Calculated properties

| formula | symmetry | case | observed | functional | remark | result |
|---|---|---|---|---|---|---|
| CoPd3 | #166 | at 5 GPa | CoPd3 (phase not stated) at ambient pressure: saturation moment per atom 0.84 μB | DFT-LDA | - | net magnetization 0.71 μB per atom |
| PbHg2Se2Te | Immm | - | - | DFT-LDA | doubtful: it includes the strain energy of another functional's geometry | E_f -0.25 eV/atom |
| Be3HgZn3Te7 | R3m | - | - | r2SCAN meta-GGA | - | calculated Eg 1.31 eV |
| PbGe3O8 | C2/m | -0.8% uniaxial strain along [010] | - | BLYP | doubtful: the gap is so narrow that the bands may be inverted | effective mass of electrons 0.16 m_e |
| NiCo6Ge | #187 | +0.75% biaxial strain in the (0001) plane | - | DFT (PBEsol) | - | net magnetization 1.16 μB per atom |
| Sr2TiBiSe6 | #148 | - | - | PET-OMat-S (machine-learned potential) | - | V/N 28.9 A^3/atom |
| TiPt2Se3Te3 | #156 | on the lattice of HfPt2Se3Te3 | - | HSE06+D3(BJ) | - | density of states N(E) averaged over approximately EF ± 0.2 eV 0.186 states/eV per atom |
| YSc2GaN4 | #8 | on the lattice of YSc2InN4 | - | r2SCAN meta-GGA | - | nearest-neighbor distance averaged over all atoms 2.179 Å; mean bond length between the Ga site and its 6 nearest neighbours 2.311 Å |